Computed values

Q: What does r2SCAN meta-GGA give for a Zn atom (bonded to 4 O; 3.08 Å from the defect) at an O vacancy (charge 0; the missing O was bonded to 1 In and 3 Zn; nearest metals Zn at 1.6 Å, In at 1.6 Å, Zn at 2.3 Å, Zn at 3.0 Å and Zn at 3.1 Å) in low-density non-crystalline InGaZnO$_4$ (mass density 4.75 g/cm³) (remark: not checked against measurements; a learned potential made the glass; includes a lasting rearrangement of the glass; with the core hole its sign may differ)?
A: The initial-state Zn 1s core-level binding energy shift relative to the Zn average in the defect-free film is -0.02 eV and the Zn 1s binding energy shift without final-state effects, relative to the same atom in the absence of the defect is 0.00 eV.